Q: What does r²SCAN give for Sc<sub>3</sub>SiC [Pm-3m]?
A: The wavelength of the reflectance dip is 420 nm and the reflectance at the dip is 39 %.

Task: estimate the r²SCAN result for SrCuS<sub>2</sub> [P4/nmm].
Answer: wavelength of the reflectance dip 500 nm and reflectance at the dip 12 %

Q: What does r²SCAN give for Sc3Rh4Al [R-3m]?
A: The wavelength of the reflectance dip is 410 nm and the reflectance at the dip is 32 %.

Q: What does r²SCAN give for TlSc<sub>3</sub>N<sub>2</sub> [P6<sub>3</sub>/mmc]?
A: The wavelength of the reflectance dip is 410 nm and the reflectance at the dip is 26 %.

Task: estimate the r2SCAN+rVV10 result for Ba3MgGa [Cmcm].
Answer: wavelength of the reflectance dip 610 nm and reflectance at the dip 52 %

Q: What does r²SCAN give for Sr<sub>2</sub>MgPt<sub>2</sub>In<sub>3</sub> [Cm]?
A: The wavelength of the reflectance dip is 600 nm and the reflectance at the dip is 46 %.

Q: What does r2SCAN+rVV10 give for TiBi<sub>4</sub> [Ibam]?
A: The wavelength of the reflectance dip is 480 nm and the reflectance at the dip is 58 %.

Q: What does r2SCAN+rVV10 give for K<sub>2</sub>LiTlSb<sub>2</sub> [Ibam]?
A: The wavelength of the reflectance dip is 540 nm and the reflectance at the dip is 30 %.

Q: What does r²SCAN give for Y3Pd2PtIn3 [P-62m]?
A: The wavelength of the reflectance dip is 400 nm and the reflectance at the dip is 42 %.

Task: estimate the r²SCAN result for BaCuAuGe2 [I-4m2].
Answer: wavelength of the reflectance dip 740 nm and reflectance at the dip 38 %

Task: estimate the r²SCAN result for SrMgAu2Ga [I-4m2].
Answer: wavelength of the reflectance dip 420 nm and reflectance at the dip 48 %

Task: estimate the r²SCAN result for Sc<sub>5</sub>Co<sub>4</sub>Rh [P4/mmm].
Answer: wavelength of the reflectance dip 390 nm and reflectance at the dip 44 %

Q: What does r²SCAN give for CaYPt<sub>2</sub>P<sub>2</sub> [P-3m1]?
A: The wavelength of the reflectance dip is 410 nm and the reflectance at the dip is 27 %.

Task: estimate the r²SCAN result for Ba<sub>2</sub>Pd<sub>3</sub>GaSn<sub>4</sub> [P-4m2].
Answer: wavelength of the reflectance dip 410 nm and reflectance at the dip 37 %

Q: What does r²SCAN give for La<sub>3</sub>Pd<sub>2</sub>Cu<sub>4</sub> [C2/m]?
A: The wavelength of the reflectance dip is 600 nm and the reflectance at the dip is 41 %.

Q: What does r²SCAN give for CaAg2Al [R-3m]?
A: The wavelength of the reflectance dip is 490 nm and the reflectance at the dip is 43 %.

Q: What does r²SCAN give for ZrNiPt<sub>2</sub> [I4/mmm]?
A: The wavelength of the reflectance dip is 660 nm and the reflectance at the dip is 48 %.

Task: estimate the r²SCAN result for LaYAgZn [F-43m].
Answer: wavelength of the reflectance dip 540 nm and reflectance at the dip 44 %

Task: estimate the r²SCAN result for CoAlSi [P2<sub>1</sub>/m].
Answer: wavelength of the reflectance dip 490 nm and reflectance at the dip 38 %

Task: estimate the r²SCAN result for YAsSe [I4/mmm].
Answer: wavelength of the reflectance dip 480 nm and reflectance at the dip 21 %

Q: What does r²SCAN give for NiCuGa4 [I4/mcm]?
A: The wavelength of the reflectance dip is 550 nm and the reflectance at the dip is 56 %.

Task: estimate the r2SCAN+rVV10 result for Sc4PI5 [C2/m].
Answer: wavelength of the reflectance dip 450 nm and reflectance at the dip 11 %

Q: What does r²SCAN give for InTi<sub>4</sub>S<sub>8</sub> [R-3m]?
A: The wavelength of the reflectance dip is 390 nm and the reflectance at the dip is 22 %.

Q: What does r²SCAN give for Y<sub>4</sub>RuZn<sub>3</sub> [Pmmm]?
A: The wavelength of the reflectance dip is 740 nm and the reflectance at the dip is 43 %.